Task: estimate the PBE0-D3(BJ)//ωB97X-D3(BJ) result for the GeCl$_3$⁻ + I dissociation channel of electron attachment to an isolated GeCl$_3$I molecule (remark: not checked against measurements).
Answer: thermochemical threshold energy at 0 K -1.22 eV